DFT results

| Compound | Symmetry | Method | Electronic DOS in a window of about ±0.4 eV centered on the Fermi energy [states/eV per atom] | Electron spin polarization in an energy window around EF [%] | Largest local spin magnetic moment μ_spin [Bohr magnetons] |
|---|---|---|---|---|---|
| MoS2Te2V | P3m1 | LDA | 0.419 | -18.04 | 0.525 |
| WMoCo6 | P-6m2 | revPBE | 0.889 | -3.58 | 0.391 |